Computed values

r2SCAN-D4 on a saddle from the learned potential OrbMol-v2 run on gas-phase protolysis TaH3Cp2 + HI → TaH3CpI + CpH (remark: not checked against measurements; DFT didn't confirm this saddle) finished: transition-state energy without ZPE or thermal corrections vs. the free reactants (singlet route, step 1 of 2) = 81.4 kJ mol⁻¹, transition-state energy without ZPE or thermal corrections vs. the free reactants (singlet route, step 2 of 2) = 125.6 kJ mol⁻¹
HSE06 run on Si3N4 on the polar faces of Al0.25Ga0.75N, added Se atom (bonded to 2 Si at 2.29 Å and 1 Al at 2.38 Å; 1.4 Å into the amorphous Si3N4 from the interface at the metal face (0001) of Al0.25Ga0.75N) at an N dangling bond (backed by two Si and one Al) with Se in place of the N (charge +1; spin moment 1 μB; 1.4 Å into the amorphous Si3N4 from the interface at the metal face (0001) of Al0.25Ga0.75N) in a stack (remark: one small model of the interface; its carriers may lie in a trap of the stack's own) finished: ground-state Se partial charge from intrinsic atomic orbitals = -0.17 e
r2SCAN run on amorphous In-Zn oxide (In:Zn = 1:2), O atom (bonded to 1 In and 3 Zn; 3.45 Å from the defect) at an O vacancy (charge +2; the missing O was bonded to 3 Zn; nearest metals Zn at 2.1 Å, Zn at 2.2 Å, Zn at 2.8 Å, Zn at 2.8 Å and Zn at 3.2 Å) (remark: such values missed their lab check; a learned potential made the glass; the sign means little, as η is near 1) finished: ¹⁷O C_Q = -1.50 MHz, quadrupolar asymmetry parameter ηQ = 0.92
HISS run on Ga vacancy with added 3 H near the interface of amorphous Al2O3 on β-Ga2O3(-201), 2.3 Å inside β-phase Ga2O3 from interface #1 (remark: one site in one model; not checked against measurements) finished: passivation reaction energy (negative if exothermic) exchanging atoms with H2 molecules (Fermi level at mid-gap of β-Ga2O3) = -8.64 eV